| Formula | Symmetry | Functional | Mean electron effective mass [electron masses] |
|---|---|---|---|
| ilmenite-type ZnSnO3 | R-3 | LDA | 0.18 |